Computed values

Q: What does rMS-RPBEl give for Pt<sub>12</sub>Te<sub>15</sub>I (R3m)?
A: The D(E) averaged from about 0.4 eV below to about 0.4 eV above E<sub>F</sub> is 0.350 states/eV per atom.

Task: estimate the HSE06 result for Au<sub>4</sub>In<sub>5</sub>Sn<sub>3</sub> (Fmm2).
Answer: D(E) averaged from about 0.4 eV below to about 0.4 eV above E<sub>F</sub> 0.298 states/eV per atom

Task: estimate the SOGGA result for neutral O at an interstitial site in Sn<sub>3</sub>BiTe<sub>4</sub> (R-3m) (32 atoms per supercell).
Answer: D(E) averaged from about 0.4 eV below to about 0.4 eV above E<sub>F</sub> 0.361 states/eV per atom

Q: What does TM give for Zr replacing Ti in TiV<sub>5</sub>W<sub>2</sub> (I4/mmm) (1 of 4 replaced)?
A: The D(E) averaged from about 0.4 eV below to about 0.4 eV above E<sub>F</sub> is 1.394 states/eV per atom.

Task: estimate the GAM result for Zn replacing Pd (8-fold site) in BaPd<sub>5</sub> (P6/mmm) (1 of 30 replaced).
Answer: D(E) averaged from about 0.4 eV below to about 0.4 eV above E<sub>F</sub> 0.847 states/eV per atom

Q: What does r2SCAN give for ordered Nb<sub>3</sub>Te<sub>0.5</sub>Se<sub>0.5</sub> (Pm-3)?
A: The D(E) averaged from about 0.4 eV below to about 0.4 eV above E<sub>F</sub> is 0.523 states/eV per atom, the Voigt–Reuss–Hill shear modulus is 86.41 GPa, the Young's modulus (Voigt–Reuss–Hill average) is 221.9 GPa, the mixing enthalpy with respect to Pm-3n Nb<sub>3</sub>Te and Pm-3n Nb<sub>3</sub>Se is 19.09 meV/atom, the VRH Poisson's ratio is 0.284 and the isotropic aggregate V<sub>P</sub> is 5.644 km s⁻¹.

Q: What does optPBE-vdW give for VSnS<sub>2</sub>Se<sub>2</sub> (Pm)?
A: The D(E) averaged from about 0.4 eV below to about 0.4 eV above E<sub>F</sub> is 0.538 states/eV per atom, the spin polarization around the Fermi energy is 44.34 % and the maximum atom-resolved spin moment is 0.897 μ_B.

Q: What does MS-B86bl give for Nb replacing Zr (site 1 of 2) in Zr<sub>4</sub>ZnGaC<sub>2</sub> (P-6m2) (1 of 16 replaced)?
A: The D(E) averaged from about 0.4 eV below to about 0.4 eV above E<sub>F</sub> is 0.535 states/eV per atom.

Q: What does r2SCAN+SOC give for a neutral Si antisite on the Te site (site 2 of 2) in Y<sub>6</sub>SiTe<sub>3</sub>S<sub>2</sub> (C2/m) (36 atoms per supercell)?
A: The D(E) averaged from about 0.4 eV below to about 0.4 eV above E<sub>F</sub> is 0.350 states/eV per atom.

Task: estimate the r2SCAN result for Fe replacing vanadium in L12 VCo<sub>3</sub> (1 of 8 replaced) (remark: doubtful).
Answer: D(E) averaged from about 0.4 eV below to about 0.4 eV above E<sub>F</sub> 0.762 states/eV per atom, spin polarization around the Fermi energy -81.95 %, M<sub>tot</sub> per cell 21.19 μ_B and maximum atom-resolved spin moment 3.061 μ_B

Q: What does HSE06 give for Be replacing Fe in L12 Fe<sub>3</sub>Ga (Pm-3m) (dopant: Be, 16.7%)?
A: The D(E) averaged from about 0.4 eV below to about 0.4 eV above E<sub>F</sub> is 0.332 states/eV per atom, the spin polarization around the Fermi energy is -25.08 %, the M<sub>tot</sub> per cell is 13.17 μ_B and the maximum atom-resolved spin moment is 2.881 μ_B.

Q: What does r2SCAN give for Mn replacing Fe (next to 3 Co, 6 Fe and 3 Ni) in Fe<sub>2</sub>Co<sub>5</sub>Ni<sub>3</sub> (P3m1) (dopant: Mn, 16.7%)?
A: The D(E) averaged from about 0.4 eV below to about 0.4 eV above E<sub>F</sub> is 0.936 states/eV per atom, the spin polarization around the Fermi energy is -68.69 %, the M<sub>tot</sub> per cell is 48.56 μ_B and the maximum atom-resolved spin moment is 3.135 μ_B.